Simulation summary

compound & symmetry & method & remark & mixing energy relative to ScRhZn₄ and ScRhCd₄ in the F4̄3m structure [meV atom⁻¹] \\
\hline
ScRhZn3Cd & R3m & r2SCAN & doubtful: the cell and its end members may not have kept one structure & 43.38 \\
ScRhZnCd3 & R3m & PET-OMAD-S (machine-learned potential) & doubtful: the cell and its end members may not have kept one structure & 23.23 \\